Calculated properties

crystal & space group & system & functional & result \\
\hline
gallium-I & - & - & DFT-r2SCAN & magnetization M 0.00 μB/atom \\
rhombohedral mercury titanate & R3c & - & r2SCANh & calculated minimum direct band gap 2.65 eV; mass per unit volume 8.63 g cm⁻³; energy above the lowest-energy combination of other phases 68 meV/atom \\
OsTa$_{3}$(102) slab & P4/mmm & - & DFT-r2SCAN & electron work function 4.71 eV \\
CdGe$_{2}$O$_{6}$Zn & R3 & temperature: 300, bands: hse06, carriers: electrons, doping: 19 & AMSET (r2SCAN's bands fitted to HSE06's, with spin-orbit coupling) & μ$_{n}$ at room temperature from AMSET 224 cm²/(V s); electron drift mobility along the second-best axis at room temperature from AMSET 224 cm²/(V s); polar optical phonon (POP) fraction of intrinsic electron scattering at room temperature 88 %; polar optical phonon scattering rate of electrons in the pure crystal at room temperature 27.3 per ps; electron mobility at n = 10¹⁹ cm⁻³ and 300 K (AMSET) 193 cm²/(V s); electrical conductivity σ calculated with AMSET for 10¹⁹ cm⁻³ electron doping at room temperature 310 S/cm \\